At the PET-OMAD-S (machine-learned potential) level, In₂Al₃P₄As (R3m) shows a frequency of the lowest Γ-point optical mode (negative values denote imaginary frequencies) of 39.31 cm^-1.
At the DFT-LDA level, InAlPAs (Pmm2) ((010) biaxial strain, ε = -1.2%) shows a ΔE vs. the undeformed cell of 3.200 meV/atom and an avg. in-plane stress (+ = tension) of -1.730 GPa.